Calculated properties

Formula	Symmetry	Theory	Result
AlSiAs3	Pnma	r²SCAN	calculated band gap 0.2 eV
intermetallic Pt2ZrGa	P6_3/mmc	r²SCAN	volume 17 Å³/atom